Simulation summary

DFT-r2SCAN run on HfBiTe in R-3m, 2D slab, thickness of 4 layers finished: E_vac − EF = 4.82 eV